Ta4Nb5 (space group I4/mmm) was studied in r²SCAN, where its computed band gap equals 0.00 eV.

Li3AuTe2 (space group I4132) was studied in HSE06, where its computed smallest direct gap equals 2.333 eV.